Computed values

- WNb₅ (Cmmm, No. 65), neutral Nb vacancy (next to 8 Nb), supercell size: 24 atoms: HSE06 density of states within about 0.4 eV of the Fermi energy 0.985 states/eV per atom
- Ga₂Mg₄Sr (Cmmm, No. 65): HSE06 density of states within about 0.4 eV of the Fermi energy 0.334 states/eV per atom
- Al₃RuTa₂ (P6₃/mmc, No. 194), neutral Ta on the Ru site, supercell size: 36 atoms: LDA density of states within about 0.4 eV of the Fermi energy 0.659 states/eV per atom
- Hf3ZrRu4 (Pmmm), neutral Hf vacancy (site 1 of 2), 32-atom cell: r2SCAN+D3(BJ) density of states within about 0.4 eV of the Fermi energy 0.278 states/eV per atom
- Rh6SnSb (Fm-3m), neutral Rh vacancy, 32-atom cell: PBEsol density of states within about 0.4 eV of the Fermi energy 1.054 states/eV per atom
- Pd3AuZn4 (P4/mmm): LDA density of states within about 0.4 eV of the Fermi energy 0.286 states/eV per atom
- Ti5Se4 (I4/m), La substituting for Ti (7-fold site), 20% La: HSE06 density of states within about 0.4 eV of the Fermi energy 0.646 states/eV per atom
- SrZn (Pnma): LDA density of states within about 0.4 eV of the Fermi energy 0.874 states/eV per atom
- Al₆Ni₃NbTa₂ (Cm, No. 8), neutral Ta vacancy (next to 7 Al, 5 Ni and 2 Ta), supercell size: 36 atoms: r2SCAN density of states within about 0.4 eV of the Fermi energy 0.600 states/eV per atom
- Nb₂TiSnS₈ (C2, No. 5): rev-vdW-DF2 density of states within about 0.4 eV of the Fermi energy 0.432 states/eV per atom
- Cd₈Sr₄Ca₃Ba (R3m, No. 160): PBEsol (remark: doubtful) density of states within about 0.4 eV of the Fermi energy 0.809 states/eV per atom
- Al₄ScY (F4̄3m, No. 216), Zr dopant on a Sc site, substituted fraction x = 1/8: r2SCAN density of states within about 0.4 eV of the Fermi energy 0.492 states/eV per atom
- CaYPd5Ge2 (P4/mmm), As substituting for Ge, 1 in 8: HISS density of states within about 0.4 eV of the Fermi energy 0.340 states/eV per atom
- Hg₂Al₁₀NbTaTi₂ (Pmm2, No. 25), dopants on nearby sites: optB88-vdW density of states within about 0.4 eV of the Fermi energy 0.508 states/eV per atom
- AuZr₂C (P2₁/m, No. 11), neutral C vacancy, supercell size: 32 atoms: HSE06 density of states within about 0.4 eV of the Fermi energy 0.456 states/eV per atom
- Au₄Ta (C2/m, No. 12), neutral H at an interstitial site, supercell size: 30 atoms: LDA density of states within about 0.4 eV of the Fermi energy 0.600 states/eV per atom
- SnTi₂ (P6₃/mmc, No. 194), Mg dopant on a Ti site (11-fold site), substituted fraction x = 1/24: HSE06 density of states within about 0.4 eV of the Fermi energy 0.505 states/eV per atom
- Zr6NO2 (Pnnm), neutral N vacancy, 36-atom cell: HSE06 density of states within about 0.4 eV of the Fermi energy 0.377 states/eV per atom
- GaCd₂AgO₄ (I4̄2m, No. 121), Cl dopant on an O site, substituted fraction x = 1/16: HSE06 density of states within about 0.4 eV of the Fermi energy 0.045 states/eV per atom
- Au₄Ca₃ (R3̄, No. 148), Zn dopant on an Au site (site 1 of 3), substituted fraction x = 1/16: HISS density of states within about 0.4 eV of the Fermi energy 0.352 states/eV per atom
- Si4C3Ge (Pm): PBEsol density of states within about 0.4 eV of the Fermi energy 0.137 states/eV per atom
- Sc2Ru3In (Cmmm), neutral Sc vacancy, 24-atom cell: r2SCAN+D3(BJ)+SOC density of states within about 0.4 eV of the Fermi energy 0.750 states/eV per atom
- Ga₆Hf₁₀C (P3̄1m, No. 162), neutral Hf vacancy (site 3 of 3), supercell size: 34 atoms: r2SCAN density of states within about 0.4 eV of the Fermi energy 0.643 states/eV per atom
- GaCuPt₂ (I4/mmm, No. 139): TM density of states within about 0.4 eV of the Fermi energy 0.267 states/eV per atom
- W₂Co₄Si₃Ge (Amm2, No. 38): r2SCAN density of states within about 0.4 eV of the Fermi energy 0.659 states/eV per atom, arithmetic mean of the Voigt and Reuss shear moduli 80.99 GPa, VRH Young's modulus 217.6 GPa, mixing energy relative to Co₂WSi₂ and Co₂WGe₂ in the I4/mmm structure 0.801 meV atom⁻¹, Hill-averaged Poisson ratio 0.343, polycrystalline longitudinal sound velocity 5.776 km s⁻¹
- Cu₃PdLa₂As₄ (C222, No. 21), Li dopant on a Cu site (4-fold site), substituted fraction x = 1/9: r2SCAN density of states within about 0.4 eV of the Fermi energy 0.291 states/eV per atom
- full-Heusler Ga₂RhLi, Fe dopant on a Rh site, substituted fraction x = 1/8: LDA density of states within about 0.4 eV of the Fermi energy 0.399 states/eV per atom, spin polarization P close to the Fermi level -1.78 %, maximum spin magnetic moment on a single atom 0.867 μB
- Al₅In₆GeP₁₀Sb₂ (Cm, No. 8), dopants on nearby sites: LDA density of states within about 0.4 eV of the Fermi energy 0.131 states/eV per atom
- ScZr2As (Cmcm), Sb substituting for As, 1 in 6: r2SCAN density of states within about 0.4 eV of the Fermi energy 0.813 states/eV per atom
- Al₃Ga₂O₈ (C2/m, No. 12), N dopant on an O site (site 1 of 3), substituted fraction x = 1/16: r2SCAN density of states within about 0.4 eV of the Fermi energy 0.451 states/eV per atom
- AuTi₃C (Pm3̄m, No. 221), O dopant on a C site, substituted fraction x = 1/8: AM05 density of states within about 0.4 eV of the Fermi energy 0.755 states/eV per atom
- Au₄LaSb (F4̄3m, No. 216), neutral La vacancy, supercell size: 24 atoms: MS0 density of states within about 0.4 eV of the Fermi energy 0.374 states/eV per atom